Formula & Symmetry & Functional & Remark & γ$_{surf}$ [J/m^2] \\
\hline
(110) tetragonal AgCuCdSiTe$_4$ surface & No. 82 & r2SCAN+rVV10 & perhaps lowered by a distortion & 0.54 \\